Compound  Symmetry  Case  Method  Remark  Migration volume ΔVm along [010] [Å³]  Modulus of the imaginary phonon frequency at the saddle-point configuration, jump along [010] [THz]
Al3Ni  Pnma  Ni–vacancy pair on the Al sublattice  DFT-r2SCAN  not checked against measurements; its lowest form is Ni vacancy plus 2 × Ni on Al's site; a lower path may exist; the path runs obliquely to this direction  12.6  2.0